{"formula": "GaAl3N3P", "sg": "Amm2", "case": "neutral P vacancy, 64-atom cell, from the pure elements", "xc": "PBEsol", "formation energy [eV]": 0.0}
{"formula": "KCu2TaSe4", "sg": "Pm", "case": "neutral Ta on the Cu site (site 2 of 2), 32-atom cell, from the pure elements", "xc": "PET-MAD-S 1.6 (machine-learned potential)", "formation energy [eV]": 1.1}
{"formula": "Zr3Ti3GaSb2", "sg": "P-62m", "case": "neutral Ti on the Sb site, 27-atom cell, from the pure elements", "xc": "PET-OMat-S (machine-learned potential)", "formation energy [eV]": 3.2}
{"formula": "MgScZr", "sg": "P4/nmm", "case": "neutral Zr on the Sc site, 24-atom cell, from the pure elements", "xc": "PBEsol", "formation energy [eV]": 0.1}
{"formula": "HfTaNb6", "sg": "Amm2", "case": "neutral Nb vacancy (site 4 of 4), 32-atom cell, from the pure elements", "xc": "r2SCAN", "formation energy [eV]": 2.6}
{"formula": "In4Ga4P7As", "sg": "P1", "case": "neutral Ga vacancy (site 1 of 4), 32-atom cell, from the pure elements", "xc": "PET-OMat-S (machine-learned potential)", "formation energy [eV]": 3.6}
{"formula": "Ca5NbN4F2", "sg": "Amm2", "case": "neutral F vacancy, 36-atom cell, from the pure elements", "xc": "r2SCAN", "formation energy [eV]": 5.6}
{"formula": "ZnSnSiO5", "sg": "Amm2", "case": "neutral Sn vacancy, 48-atom cell, from the pure elements", "xc": "PBEsol", "formation energy [eV]": 8.6}
{"formula": "Sc2ZrGaN", "sg": "P4/mmm", "case": "neutral Sc interstitial, 40-atom cell, from the pure elements", "xc": "PBEsol", "formation energy [eV]": 4.4}
{"formula": "ordered Mg0.75Hg0.25S", "sg": "Cmmm", "case": "neutral Mg vacancy (site 2 of 2), 32-atom cell, from the pure elements", "xc": "r2SCAN+D3(BJ)", "formation energy [eV]": 5.2}
{"formula": "SrMgAl3", "sg": "I-4m2", "case": "neutral Sr vacancy, 45-atom cell, from the pure elements", "xc": "r2SCAN", "formation energy [eV]": 3.1}
{"formula": "Fe6Ga2B", "sg": "P31m", "case": "neutral Ga vacancy, 27-atom cell, from the pure elements", "xc": "MACE-MPA-0 (machine-learned potential)", "formation energy [eV]": 1.9}
{"formula": "Sn4Ge4SSe7", "sg": "Pm", "case": "neutral S on the Se site (site 5 of 5), 32-atom cell, from the pure elements", "xc": "rev-vdW-DF2", "remark": "doubtful: it includes the strain energy of another functional's geometry", "formation energy [eV]": -0.2}
{"formula": "RbCrCl3", "sg": "P-1", "case": "neutral Cr vacancy (4-fold site), 30-atom cell, from the pure elements", "xc": "r2SCAN", "remark": "not the ground state", "formation energy [eV]": 0.3}
{"formula": "V6MoFe", "sg": "P4/mmm", "case": "neutral Mo vacancy, 32-atom cell, from the pure elements", "xc": "PBEsol", "formation energy [eV]": 3.7}
{"formula": "Al6P2As3Sb", "sg": "Pmm2", "case": "neutral As on the Al site (site 4 of 6), 24-atom cell, from the pure elements", "xc": "HSE06", "remark": "doubtful: it includes the strain energy of another functional's geometry", "formation energy [eV]": 2.9}
{"formula": "HfZrPtTe6", "sg": "P3m1", "case": "neutral Zr vacancy, 36-atom cell, from the pure elements", "xc": "HSE06+D3(BJ)", "remark": "doubtful: it includes the strain energy of another functional's geometry", "formation energy [eV]": 5.5}
{"formula": "Ca3STe2", "sg": "P-3m1", "case": "neutral Ca self-interstitial, 24-atom cell, from the pure elements", "xc": "HSE06", "remark": "doubtful: it includes the strain energy of another functional's geometry", "formation energy [eV]": 4.3}
{"formula": "CaLaSe2", "sg": "I41/amd", "case": "neutral Se vacancy, 32-atom cell, from the pure elements", "xc": "PET-MAD-S 1.6 (machine-learned potential)", "formation energy [eV]": 4.8}
{"formula": "Ag5BiTe6", "sg": "C2/m", "case": "neutral Te on the Ag site (site 1 of 3), 36-atom cell, from the pure elements", "xc": "rMS-RPBEl", "remark": "doubtful: it includes the strain energy of another functional's geometry", "formation energy [eV]": 0.0}
{"formula": "Li3RhH4", "sg": "Cmcm", "case": "neutral Li self-interstitial, 48-atom cell, from the pure elements", "xc": "PBEsol", "formation energy [eV]": -0.3}
{"formula": "TaNi6Ga", "sg": "P4/mmm", "case": "neutral Ta vacancy, 32-atom cell, from the pure elements", "xc": "r2SCAN", "formation energy [eV]": 3.7}
{"formula": "TiRuAl5", "sg": "P4/mmm", "case": "neutral Ti vacancy, 28-atom cell, from the pure elements", "xc": "PET-OMAD-S (machine-learned potential)", "formation energy [eV]": 1.8}
{"formula": "BaAu12", "sg": "C2/m", "case": "neutral Au vacancy (site 2 of 6), 26-atom cell, Au-rich", "xc": "r2SCAN", "remark": "doubtful: it includes the strain energy of another functional's geometry", "formation energy [eV]": 0.4}